Calculated properties

- GaAuLi₂ (space group F4̄3m): SCAN DOS near EF (about ±0.4 eV) 0.290 states/eV per atom
- BiSnSbTe₄ (space group C2/m): GGA-PBEsol DOS near EF (about ±0.4 eV) 0.449 states/eV per atom
- NiAs-type PtSb (space group P6₃/mmc), neutral vacancy on the platinum sublattice, 32-atom cell: GGA-PBE DOS near EF (about ±0.4 eV) 0.472 states/eV per atom
- AlNi₂Mn (space group Fm3̄m), chromium dopant on a manganese site, 25% Cr: WC DOS near EF (about ±0.4 eV) 0.796 states/eV per atom, DOS spin polarization near EF -12.71 %, total magnetization of the cell 14.47 μ_B, maximum atom-resolved spin moment 3.133 μ_B
- Bi₂AgIrLu₂ (space group R3m): GGA-PBE DOS near EF (about ±0.4 eV) 0.127 states/eV per atom
- Sn₃WS₈ (space group R3̄m), indium dopant on a tin site, 16.7% In: GGA-PBE DOS near EF (about ±0.4 eV) 0.271 states/eV per atom
- IrRu₃O₈ (space group Cmmm), chromium dopant on a ruthenium site (site 2 of 2), 1 in 6: GGA-PBE DOS near EF (about ±0.4 eV) 0.564 states/eV per atom, DOS spin polarization near EF 3.54 %, total magnetization of the cell 1.39 μ_B, maximum atom-resolved spin moment 2.139 μ_B
- CoRu₂Mo (space group P4/mmm): GGA-PBE DOS near EF (about ±0.4 eV) 0.906 states/eV per atom